{"compound": "Ir2P", "system": "(111) film, about 10 Å thick, with Co for the outermost Ir", "method": "PW91", "average DOS within approximately ±0.2 eV of the Fermi level [states/eV per atom]": 0.850, "spin polarization near EF [%]": -61.53, "maximum local spin moment [Bohr magnetons]": 1.120}
{"compound": "MgIn", "system": "(110) film, about 9 Å thick ({100} on the underlying cubic axes), with Ag for the outermost In", "method": "DFT-PBEsol", "average DOS within approximately ±0.2 eV of the Fermi level [states/eV per atom]": 0.381}
{"compound": "IrMoO5", "space_group": "Amm2", "method": "revPBE", "average DOS within approximately ±0.2 eV of the Fermi level [states/eV per atom]": 0.288}
{"compound": "RuIr(10-10) surface", "space_group": "P-3m1", "system": "9.4 Å film", "method": "DFT-PBE", "average DOS within approximately ±0.2 eV of the Fermi level [states/eV per atom]": 1.327}
{"compound": "VWCN", "space_group": "R3m", "method": "DFT-PBE", "average DOS within approximately ±0.2 eV of the Fermi level [states/eV per atom]": 0.442, "mean magnitude of the group velocity on the Fermi surface [10⁵ m/s]": 4.583}
{"compound": "L12 LaPd3(1 1 1) surface", "system": "4.8 Å film", "method": "DFT-PBEsol", "average DOS within approximately ±0.2 eV of the Fermi level [states/eV per atom]": 0.334}
{"compound": "WC-type MoP", "method": "DFT-PBE", "average DOS within approximately ±0.2 eV of the Fermi level [states/eV per atom]": 0.413, "mean magnitude of the group velocity on the Fermi surface [10⁵ m/s]": 5.928}
{"compound": "Mn4Cu(10-11) surface", "space_group": "R-3m", "system": "6.4 Å film", "method": "DFT-PBE", "remark": "doubtful", "average DOS within approximately ±0.2 eV of the Fermi level [states/eV per atom]": 1.277}
{"compound": "NbSTe", "space_group": "R3m", "system": "sheet, 3 layers", "method": "PBE+D3(BJ)", "average DOS within approximately ±0.2 eV of the Fermi level [states/eV per atom]": 0.852}
{"compound": "RuRhGa2(1 1 0) surface", "space_group": "Fm-3m", "system": "4.2 Å film", "method": "DFT-PBE", "average DOS within approximately ±0.2 eV of the Fermi level [states/eV per atom]": 1.229}
{"compound": "Ti3GaAl2(0 0 1) surface", "space_group": "P2/m", "system": "20.8 Å film", "method": "WC", "average DOS within approximately ±0.2 eV of the Fermi level [states/eV per atom]": 1.023}
{"compound": "VReSi4", "system": "(100) film, about 8 Å thick ({001} on the underlying tetragonal axes)", "method": "DFT-PBEsol", "average DOS within approximately ±0.2 eV of the Fermi level [states/eV per atom]": 0.675}
{"compound": "ZrSnTe(1 0 0) surface", "space_group": "P4/nmm", "system": "6.2 Å film", "method": "DFT-PBE", "remark": "doubtful", "average DOS within approximately ±0.2 eV of the Fermi level [states/eV per atom]": 0.920}
{"compound": "NiSi", "system": "(100) film, about 8 Å thick", "method": "DFT-PBE", "average DOS within approximately ±0.2 eV of the Fermi level [states/eV per atom]": 0.556}
{"compound": "Au2Ni3Sn2", "space_group": "C2/m", "system": "(001) surface, 15.1 Å film", "method": "AM05", "average DOS within approximately ±0.2 eV of the Fermi level [states/eV per atom]": 0.735}
{"compound": "MnBi", "space_group": "P63/mmc", "system": "(10-10) surface, 3.7 Å film", "method": "WC", "average DOS within approximately ±0.2 eV of the Fermi level [states/eV per atom]": 0.473, "spin polarization near EF [%]": -47.48, "maximum local spin moment [Bohr magnetons]": 3.761}